DFT results

- lead manganese fluoride (PbMn$_2$F$_6$) in P$\bar{3}$1m, #162: DFT (r2SCAN) net magnetic moment 0.0 μB per atom
- Mg$_5$Te$_4$Se in P3m1, #156: r2SCAN+rVV10 net magnetic moment 0.0 μB per atom
- VTeS in C2/m: r2SCAN+rVV10 (remark: the magnetic order is undecided) net magnetic moment 0.0 μB per atom
- Ag$_2$BaSiTe$_4$ in I$\bar{4}$2m, #121: r2SCAN+rVV10 net magnetic moment 0.0 μB per atom
- ScCrO3 in Pnma: r2SCAN+U+rVV10 net magnetic moment 0.0 μB per atom
- Gd$_3$As$_2$Te in P$\bar{3}$m1, #164: DFT (r2SCAN) (remark: the magnetic order is undecided) net magnetic moment 0.0 μB per atom
- ScPdBi intermetallic in P6$_3$/mmc, #194: DFT (r2SCAN) (remark: the magnetic order is undecided) net magnetic moment 0.2 μB per atom
- LaAgTa2O7 in I-4m2: DFT (r2SCAN) net magnetic moment 0.0 μB per atom
- strontium zinc phosphide (SrZn$_2$P$_2$) in P$\bar{3}$m1, #164: DFT (r2SCAN) net magnetic moment 0.0 μB per atom
- nickelskutterudite (NiAs$_3$): r2SCAN+rVV10 net magnetic moment 0.0 μB per atom
- CaI4 in P-1: r2SCAN+rVV10 net magnetic moment 0.0 μB per atom
- potassium copper vanadium sulfide (KCu$_2$VS$_4$) in Ama2, #40: DFT (r2SCAN) net magnetic moment 0.0 μB per atom
- CoAgPO$_4$ in Pnma, #62: r2SCAN+U+rVV10 net magnetic moment 0.0 μB per atom
- CaNi$_2$Al intermetallic in Pmma, #51: r2SCAN+rVV10 net magnetic moment 0.0 μB per atom
- Hg2Mo2O7 in P2/c: r2SCAN+U net magnetic moment 0.0 μB per atom
- MgBa$_3$Si$_2$O$_8$ in P$\bar{3}$m1, #164: DFT (r2SCAN) net magnetic moment 0.0 μB per atom